Computed values

Compound & Symmetry & Theory & Remark & Result \\
\hline
CsSnH & Ama2 & BEEF-vdW & - & vt (polycrystal) 1.208 km s⁻¹; ΘD (elastic) 120.5 K \\
AuKCs3Cl3 & P4/mmm & BEEF-vdW & - & vt (polycrystal) 1.315 km s⁻¹; ΘD (elastic) 122.6 K \\
La2Br4ICl & Amm2 & DFT-r2SCAN & - & vt (polycrystal) 1.417 km s⁻¹; ΘD (elastic) 145.0 K \\
HfSi2C3 & Imm2 & DFT-PBEsol & - & vt (polycrystal) 3.295 km s⁻¹; ΘD (elastic) 481.9 K \\
Li2KSb & Pmmn & DFT-PBEsol & - & vt (polycrystal) 2.081 km s⁻¹; ΘD (elastic) 229.2 K \\
Zn2GeSeS3 & Cm & DFT-PBEsol & - & vt (polycrystal) 2.465 km s⁻¹; ΘD (elastic) 293.5 K \\
CdAu2SiSeS2Te & Cm & DFT-PBEsol & doubtful: it relaxed to a cell whose proportions differ from the given one's by over 8% & vt (polycrystal) 1.431 km s⁻¹; ΘD (elastic) 167.3 K \\
InAlSi2O7 & C2 & DFT-PBEsol & - & vt (polycrystal) 3.973 km s⁻¹; ΘD (elastic) 601.5 K \\
PbSnGe10 & Cm & MACE-MPA-0 (machine-learned potential) & - & vt (polycrystal) 2.217 km s⁻¹; ΘD (elastic) 249.9 K \\
Cd2SrRbKS4 & Cm & DFT-PBEsol & - & vt (polycrystal) 1.870 km s⁻¹; ΘD (elastic) 205.9 K \\
MgGa2Te3Se & P1 & DFT-PBEsol & - & vt (polycrystal) 1.799 km s⁻¹; ΘD (elastic) 192.2 K \\
Al5P3Se3 & Pmm2 & DFT-PBEsol & - & vt (polycrystal) 3.103 km s⁻¹; ΘD (elastic) 365.7 K \\
Sn3C2Ge & Imm2 & DFT-PBEsol & - & vt (polycrystal) 2.902 km s⁻¹; ΘD (elastic) 357.2 K \\
Li4W5Ta & Cmmm & DFT-PBEsol & - & vt (polycrystal) 1.725 km s⁻¹; ΘD (elastic) 229.0 K \\
Hg5CdS4Se2 & P1 & PET-OMat-S+D3(BJ) (machine-learned potential) & - & vt (polycrystal) 1.380 km s⁻¹; ΘD (elastic) 158.0 K \\
PtCoW & Imm2 & DFT-HSE06 & - & vt (polycrystal) 2.823 km s⁻¹; ΘD (elastic) 394.4 K \\
Mg2Rh6Ca3Sr & R3m & PET-OMat-S (machine-learned potential) & - & vt (polycrystal) 2.218 km s⁻¹; ΘD (elastic) 275.9 K \\
GaAlAu4Ba2Ge2 & C222 & PET-OMat-S (machine-learned potential) & - & vt (polycrystal) 1.407 km s⁻¹; ΘD (elastic) 163.7 K \\
Pd5Mn & P-62m & HISS & not the ground state & vt (polycrystal) 2.030 km s⁻¹; ΘD (elastic) 274.9 K \\
CdSnGeZnSe4 & Pm & DFT-PBEsol & - & vt (polycrystal) 1.553 km s⁻¹; ΘD (elastic) 176.4 K \\
Fe4As3PTe4 & P1 & DFT-PBEsol & - & vt (polycrystal) 3.595 km s⁻¹; ΘD (elastic) 458.5 K \\
AgIn3Au4Sr4 & P1 & PET-OMAD-S (machine-learned potential) & - & vt (polycrystal) 1.355 km s⁻¹; ΘD (elastic) 154.4 K \\
Sn4Ga2Pt2SrBa & Amm2 & PET-OMat-S (machine-learned potential) & - & vt (polycrystal) 1.767 km s⁻¹; ΘD (elastic) 200.2 K \\
Pt5PdGe3 & Amm2 & DFT-PBEsol & - & vt (polycrystal) 1.612 km s⁻¹; ΘD (elastic) 219.7 K \\
PbAg2GeS2Se2 & C2 & DFT-PBEsol & - & vt (polycrystal) 1.418 km s⁻¹; ΘD (elastic) 166.2 K \\
Pb2SnTa9 & C2/m & DFT-r2SCAN & - & vt (polycrystal) 1.791 km s⁻¹; ΘD (elastic) 225.7 K \\
Ru2VTi & P4/mmm & DFT-PBEsol & - & vt (polycrystal) 3.417 km s⁻¹; ΘD (elastic) 477.1 K; electronic density of states near the Fermi level (within about 0.4 eV) 1.163 states/eV per atom \\
TiGe3N4O2 & P1 & DFT-PBEsol & - & vt (polycrystal) 3.430 km s⁻¹; ΘD (elastic) 462.8 K \\
KRbH2Cl4 & I422 & DFT-PBEsol & - & vt (polycrystal) 1.816 km s⁻¹; ΘD (elastic) 207.7 K \\
InTl4P3S3 & Pmm2 & DFT-PBEsol & - & vt (polycrystal) 1.303 km s⁻¹; ΘD (elastic) 144.4 K \\
W3Si5Ge & C2 & SevenNet-0 (machine-learned potential) & - & vt (polycrystal) 1.998 km s⁻¹; ΘD (elastic) 279.8 K \\
Pt10WMn & C2/m & MACE-MPA-0 (machine-learned potential) & not the ground state & vt (polycrystal) 2.059 km s⁻¹; ΘD (elastic) 276.5 K \\